## cyclic C(CH3)(SiCl)CHCHCHCH adsorbed on the Si-terminated HfSi(210) surface (lattice parameters b < c < a)
rev-vdW-DF2 results
remark: some starts fell apart, so it may be short-lived
Si–Cl bond length in the adsorbate: 2.42 Å